| compound | case | functional | remark | result |
|---|---|---|---|---|
| bare monoclinic HfO2(-111) | surface Hf atom (bonded to 6 O, and to O of the adsorbate; 1.3 Å below the adsorbate-free surface's top heavy atom) beside intact adsorbed MeOH, coverage 0.76 per nm² | r²SCAN ΔSCF on r²SCAN+rVV10 geometries | its lab check passed, but had no case like this; less sure for a transition metal in a compound | Hf 4f7/2 core-level shift with respect to the substrate line 0.08 eV; initial-state contribution to the substrate-referenced hafnium 4f7/2 binding-energy shift -0.02 eV; ΔBE_final(Hf 4f7/2) vs. substrate peak 0.10 eV |
| SiO2(101) (α-cristobalite, single SiOH: 4.9 nm⁻²) | Hf atom (in C7H12HfN; bonded to H, N and 5 C, and to O of the surface) of the adsorbed product of the step O-Hf(C5H5)(NMe2)2* + H2 → O-HfH(C5H5)(NMe2)* + HNMe2 (earlier: HfCp(NMe2)3 binds at O-H and loses NMe2 as HNMe2), coverage 0.61 per nm² | r²SCAN ΔSCF on r²SCAN+rVV10 geometries | not checked against measurements; the product may have lower forms; less sure for a transition metal in a compound | binding-energy shift of the Hf 4f7/2 photoemission line relative to the Hf site bonded to 3 N and 5 C in the gas-phase HfCp(NMe2)3 precursor 1.11 eV; initial-state part of the Hf 4f7/2 shift (relative to Hf bonded to 3 N and 5 C in gaseous HfCp(NMe2)3) 1.43 eV; final-state (screening) part of the Hf 4f7/2 shift (relative to Hf bonded to 3 N and 5 C in gaseous HfCp(NMe2)3) -0.32 eV |